{"compound": "InGaAl2Sb4", "space_group": "I-4", "system": "temperature: 900, bands: hse06, carriers: electrons, doping: 19", "method": "strained cells' levels (r2SCAN, without spin-orbit coupling)", "conduction-band deformation potential [eV]": 3.2}
{"compound": "joegoldsteinite (MnCr2S4)", "system": "(311) surface", "method": "r2SCAN", "surface energy γ [J m-2]": 1.01}